Simulation summary

hydroxylated α-Al2O3(0001), with 15.3 bridging OH per nm², reaction (O)2AlEt* + H2O → (O)2Al(OH)* + C2H6 (co-reactant's ligand exchange; following O-H* + AlEt3 → O-AlEt2* + C2H6 and then O-H* + O-AlEt2* → (O)2AlEt* + C2H6; the grafted Al is bonded to one Al, two O and one OH of the surface), 1.37 nm² cell by rev-vdW-DF2//r2SCAN+rVV10 (remark: not checked against measurements) => pre-reaction adsorption energy, negative when bound -0.64 eV, reaction energy from separated reactants to separated products -0.92 eV, reaction energy at the most stable site found, from separated reactants to separated products -1.40 eV, reaction energy from separated reactants to adsorbed products, before desorption -1.17 eV, energy of desorption of the gaseous product 0.24 eV
SiO2(101) surface (α-cristobalite) bearing 4.9 OH/nm² as single silanols, reaction O-H* + AlCl3 → O-AlCl2* + HCl (first ligand exchange), 1.63 nm² surface cell by RPBE//r2SCAN+rVV10 (remark: not checked against measurements) => pre-reaction adsorption energy, negative when bound -0.85 eV, reaction energy from separated reactants to separated products -0.60 eV, reaction energy from separated reactants to adsorbed products, before desorption -0.58 eV, energy of desorption of the gaseous product -0.03 eV
H-covered GaP(001)-2×2, reaction Zn(CH3)2(g) + H* → ZnCH3* + CH4(g) (exchange with a surface group; the molecule's C atom bonds to the surface group's H atom, and the rest of the molecule stays on the surface) at a surface P atom, one H on each dimer, 1.18 nm² cell by HSE06-D3(BJ)//r2SCAN+rVV10 (remark: not checked against measurements) => pre-reaction adsorption energy, negative when bound -0.63 eV, reaction energy from separated reactants to separated products -1.27 eV, reaction energy from separated reactants to adsorbed products, before desorption -1.45 eV, energy of desorption of the gaseous product 0.18 eV
Si(100)-(2×1):Cl with one Cl on each dimer atom, etch step (*Si)2(*SiCl)GeCl + Cl2(g) → (*Si)2GeCl2 + *SiCl2 (Cl2 breaking the Ge-Si dimer bond; Ge in place of the reacting Si atom), 1.18 nm² surface cell by rev-vdW-DF2//r2SCAN+rVV10 (remark: not checked against measurements) => binding energy of the reactant on the surface before reaction (negative if bound) -0.16 eV, reaction energy with the separated reactants as the zero of energy -1.20 eV, product energy relative to the isolated reactants, at the most favourable site found -1.33 eV
GaAs(110), with one OH on each top Ga and one H on each top As, reaction O-H* + MoO2Cl2 → O-MoO2Cl* + HCl (first ligand exchange), 1.35 nm² cell by rev-vdW-DF2//r2SCAN+rVV10 (remark: not checked against measurements) => pre-reaction adsorption energy, negative when bound -1.10 eV, reaction energy from separated reactants to separated products -0.35 eV, reaction energy at the most stable site found, from separated reactants to separated products -0.53 eV, reaction energy from separated reactants to adsorbed products, before desorption -0.54 eV, energy of desorption of the gaseous product 0.19 eV
β-Si3N4(0001) bearing 6.0 NH2 groups and 6.0 NH groups per nm², reaction N-AlEt2* + NH3 → N-AlEt(NH2)* + C2H6 (co-reactant's ligand exchange; following N-H* + AlEt3 → N-AlEt2* + C2H6; the grafted Al is bonded to one N and two NH2 of the surface), 1.50 nm² surface cell by r2SCAN+rVV10 (remark: not checked against measurements) => pre-reaction adsorption energy, negative when bound -0.35 eV, reaction energy from separated reactants to separated products -1.02 eV, reaction energy at the most stable site found, from separated reactants to separated products -1.25 eV, reaction energy from separated reactants to adsorbed products, before desorption -1.26 eV, energy of desorption of the gaseous product 0.24 eV
bare monoclinic HfO2(-111), etch step *Hf + *OH + HBr(g) → *Hf-Br + H2O(g) (HBr turning OH into H2O; once the site has reacted with 1 HBr), 1.31 nm² cell by RPBE//r2SCAN+rVV10 (remark: not checked against measurements) => binding energy of the reactant on the surface before reaction (negative if bound) 0.10 eV, reaction energy from the separated reactants to the adsorbed products, before desorption -0.16 eV
unpassivated Rh(111) surface, reaction CoCp(CO)2 → Co(C5H5)(CO)* + CO* (dissociative adsorption), 0.99 nm² surface cell by r2SCAN+rVV10 (remark: not checked against measurements; r2SCAN+rVV10's magnetism here may be an artefact) => pre-reaction adsorption energy, negative when bound -3.26 eV, reaction energy with the separated reactants as the zero of energy, to the product -3.92 eV, energy change from the separated reactants to the product, at the best site located -3.99 eV
clean Ge(001)-2×1, strained by +1.5% in its plane, reaction SiHCl3(g) → SiHCl2* + Cl* (dissociative adsorption; the two halves go to facing atoms of two dimer rows) at whichever two nearby dimer atoms give the lowest path (bare Ge and bare Ge), 2.64 nm² cell by r2SCAN+rVV10 (remark: not checked against measurements) => pre-reaction adsorption energy, negative when bound -0.49 eV, reaction energy with the separated reactants as the zero of energy, to the product -1.28 eV, energy change from the separated reactants to the product, at the best site located -1.64 eV
Si0.5Ge0.5(100)-(2×1) surface, each dimer atom capped by one F, etch step (*Si)2(*SiF)GeF + HF(g) → (*Si)(*SiF)GeF2 + *SiH (HF breaking the Ge-Si back bond), Ge site with initial d(Ge–F) = 1.74 Å and d(Ge–Si) = 2.40, 2.41, 2.46 Å, 1.22 nm² supercell by RPBE//r2SCAN+rVV10 (remark: not checked against measurements; one random arrangement of the alloy) => binding energy of the reactant on the surface before reaction (negative if bound) -0.11 eV, reaction energy with the separated reactants as the zero of energy 0.45 eV
(0001)-oriented 4H-SiC in which every outermost silicon atom carries one hydrogen atom, etch step (*C)3SiF + HF(g) → (*C)2SiF2 + *CH (HF breaking the Si-C back bond), 0.98 nm² surface cell by HSE06-D3(BJ)//r2SCAN+rVV10 (remark: not checked against measurements; on the hexagonally stacked one of this polytype's two terraces) => initial-state adsorption energy E_ad (negative for binding) -0.24 eV, product energy minus the sum of the isolated reactant energies 0.93 eV
bare Cu(111), reaction BCl3 → BCl2* + Cl* (dissociative adsorption), 0.88 nm² cell by r2SCAN+rVV10 (remark: not checked against measurements) => pre-reaction adsorption energy, negative when bound -0.73 eV, reaction energy with the separated reactants as the zero of energy, to the product -1.01 eV, energy change from the separated reactants to the product, at the best site located -1.12 eV
otherwise hydrogen-covered InN(0001) surface, reaction H2(g) + CH3* → H* + CH4(g) (exchange with a surface group; the molecule's H atom bonds to the surface group's C atom, and the rest of the molecule stays on the surface) at a surface In atom, 3/4 ML H, with an H-terminated In neighbour, 1.30 nm² supercell by rev-vdW-DF2//r2SCAN+rVV10 (remark: not checked against measurements) => pre-reaction adsorption energy, negative when bound -0.13 eV, reaction energy from separated reactants to separated products -0.23 eV, reaction energy from separated reactants to adsorbed products, before desorption -0.49 eV, energy of desorption of the gaseous product 0.26 eV
InF3(01-12), ligand transfer F* + Hhfac → hfac* + HF, which hands hfac to a top In atom (originally bonded to 6 F), 1.17 nm² cell by HSE06-D3(BJ)//r2SCAN+rVV10 (remark: not checked against measurements) => binding energy of the reactant on the surface before reaction (negative if bound) -0.80 eV, reaction energy from the separated reactants to the adsorbed products, before desorption -0.52 eV, ΔE_rxn (separated reactants → separated products, lowest-energy surface configuration found) -0.34 eV
alpha-AlF3 (01-12), 5-fold coordinated site, ligand transfer F* + Si(CH3)4 → CH3* + SiF(CH3)3, which hands CH3 to a top Al atom (originally bonded to 5 F), 1.92 nm² surface cell by ωB97M-V//r2SCAN+rVV10 (remark: not checked against measurements) => binding energy of the reactant on the surface before reaction (negative if bound) -0.89 eV, reaction energy from the separated reactants to the separated products 1.15 eV, reaction energy from the separated reactants to the adsorbed products, before desorption -0.63 eV, ΔE_des of the gaseous product 1.78 eV
NH2/H-terminated AlN(10-10) (one NH2 per surface Al, one H per surface N), reaction N-H* + GaMe3 → N-GaMe2* + CH4 (first ligand exchange), 0.93 nm² supercell by HSE06-D3(BJ)//r2SCAN+rVV10 (remark: not checked against measurements) => reactant E_ad (negative for exothermic adsorption) -1.13 eV, reaction energy from separated reactants to separated products -0.92 eV, reaction energy from separated reactants to separated products at the most favorable site found -1.91 eV, reaction energy from isolated reactants to adsorbed products (before desorption) -0.81 eV
Si0.25Ge0.75(001)-(2×1) with H background coverage around the reaction site, reaction SiH2Cl2(g) → SiH2Cl* + Cl* (dissociative adsorption) at the two atoms of one dimer (bare Si and bare Si), 2.51 nm² surface cell by RPBE//r2SCAN+rVV10 (remark: not checked against measurements; one random arrangement of the alloy) => pre-reaction adsorption energy, negative when bound 0.34 eV, reaction energy with the separated reactants as the zero of energy, to the product -1.61 eV
hydroxylated bixbyite In2O3(111) surface with a bridging OH density of 3.4 nm⁻², reaction O-H* + InCp → O-In* + CpH (first ligand exchange), 1.78 nm² surface cell by rev-vdW-DF2//r2SCAN+rVV10 (remark: not checked against measurements) => pre-reaction adsorption energy, negative when bound -1.58 eV, reaction energy from separated reactants to separated products -0.16 eV, reaction energy from separated reactants to adsorbed products, before desorption -0.66 eV, energy of desorption of the gaseous product 0.50 eV